Simulation summary

r²SCAN+U gives ZnNiF<sub>4</sub> [P-1, no. 2] a closest Zn–F contact distance of 1.90 angstrom and a closest Ni–F contact distance of 1.91 angstrom.
r²SCAN+rVV10 predicts that SiAs [R-3m, no. 166] has an in-plane (ab) electron effective mass of 0.29 m₀ and a m<sub>e</sub>* along c of 0.35 m₀.
r²SCAN shifted to the HSE06 gap gives Cs2WO4 [Pnma] a refractive index n<sub>a</sub> at 589 nm of 1.75, a refractive index at 589 nm for light polarized along b of 1.75 and a c-axis refractive index at 589 nm of 1.74.
r²SCAN+U predicts that KBaUBr<sub>6</sub> [P-31c, no. 163] has an electron DOS mass m<sub>de</sub> of 7.6 m₀, an effective density of states for electrons at T = 300 K of 5.3e+20 cm⁻³, an energy separation to the next conduction band of the same spin of 0.00 eV, an absolute energy difference between the majority- and minority-spin conduction band edges of 0.34 eV, a valence band DOS mass of 33 m₀ and a 300 K effective density of valence-band states N<sub>V</sub> of 4.8e+21 cm⁻³.
DFT-r2SCAN gives YMgIn [P6<sub>3</sub>/mmc, no. 194] a closest Y–In contact distance of 3.01 angstrom and a minimum Mg–Mg interatomic distance of 3.18 angstrom.
DFT-r2SCAN predicts that CdPtSbO<sub>6</sub> [P-31c, no. 163] has a formation energy from the elements of -1.1 eV/atom.
DFT-r2SCAN gives SrFeOSe [Cmc2<sub>1</sub>, no. 36] a V<sub>zz</sub>(Sr) of -5.49 ×10²¹ V/m², a quadrupole asymmetry parameter for strontium of 1, an absolute value of eQV_zz/h at the strontium nucleus of 40.5 MHz, a highest Sr NQR frequency of 6.17 MHz, a V<sub>zz</sub>(Fe) of 5.39 ×10²¹ V/m² and a quadrupole asymmetry parameter for iron of 0.61.
DFT-r2SCAN gives Ca<sub>2</sub>AgZn<sub>3</sub> [Cm, no. 8] a bulk modulus K of 52 GPa.